Computed values

* one F atom replacing one O atom in amorphous In-Ga-Zn oxide (In:Ga:Zn atomic ratio 2:1:1), O site originally coordinated by four In atoms at 2.10, 2.17, 2.19 and 2.38 Å: DD-PBE0 (remark: a learned potential made the glass; not checked against measurements; one site in one model) Fermi level, counted upwards from the conduction band minimum, at which the ion takes two electrons and parts into a neutral O vacancy and a distant ion (charge +1) 0.21 eV
* F on O's site in amorphous Ga2O3, at an O site originally bonded to Ga at 1.82 Å, Ga at 1.87 Å, Ga at 2.16 Å: HSE06 hybrid DFT (remark: a learned potential made the glass; not checked against measurements; one site in one model) Fermi level, counted upwards from the conduction band minimum, at which the ion takes two electrons and parts into a neutral O vacancy and a distant ion (charge +1) -0.10 eV
* one F atom replacing one O atom in amorphous In-Ga-Zn oxide (In:Ga:Zn atomic ratio 5:1:3), oxygen site, original nearest neighbors: Zn 2.06 Å, In 2.09 Å, In 2.12 Å, In 2.46 Å: HISS (remark: a learned potential made the glass; not checked against measurements; one site in one model) Fermi level, counted upwards from the conduction band minimum, at which the ion takes two electrons and parts into a neutral O vacancy and a distant ion (charge +1) 0.69 eV
* substitutional F on the O site in amorphous Ga-Zn-O (Ga:Zn = 2:1), on a threefold-coordinated O site with Ga neighbors at 1.85, 1.90 and 1.90 Å in the pristine host: r2SCAN meta-GGA (remark: a learned potential made the glass; not checked against measurements; one site in one model) Fermi level, counted upwards from the conduction band minimum, at which the ion takes two electrons and parts into a neutral O vacancy and a distant ion (charge +1) 0.13 eV
* O-site F dopant in a-InGaZnO₄, site-averaged value: r2SCAN meta-GGA (remark: a learned potential made the glass; not checked against measurements; some of the neutral vacancies are shallow in r2SCAN, and may ionise in a larger cell) Fermi level, counted upwards from the conduction band minimum, at which the ion takes two electrons and parts into a neutral O vacancy and a distant ion (charge +1) 0.77 eV
* one Cl atom replacing one O atom in amorphous In-Ga-Zn oxide (In:Ga:Zn atomic ratio 1:3:2), original local environment of the O site: 2 Ga at 1.84 and 2.01 Å, 2 Zn at 1.98 and 2.16 Å: HSE06 (relaxed in HSE06) (remark: a learned potential made the glass; not checked against measurements; one site in one model; a lower form of another sort isn't counted) Fermi level, counted upwards from the conduction band minimum, at which the ion takes two electrons and parts into a neutral O vacancy and a distant ion (charge +1) -0.01 eV
* substitutional F on the O site in amorphous In-Ga-O (In:Ga = 3:1), at an O site with original bond lengths of 1.81 and 1.99 Å (Ga–O) and 2.10 Å (In–O): DD-PBE0 (remark: a learned potential made the glass; not checked against measurements; one site in one model) Fermi level, counted upwards from the conduction band minimum, at which the ion takes two electrons and parts into a neutral O vacancy and a distant ion (charge +1) 0.48 eV
* substitutional Cl on the O site in amorphous In-Ga-O (In:Ga = 2:1), on a host O site, original nearest neighbours Ga (1.87 Å), Ga (1.89 Å), In (2.41 Å) and In (2.47 Å): HISS (remark: a learned potential made the glass; not checked against measurements; one site in one model; includes a lasting rearrangement of the glass) Fermi level, counted upwards from the conduction band minimum, at which the ion takes two electrons and parts into a neutral O vacancy and a distant ion (charge +1) 0.60 eV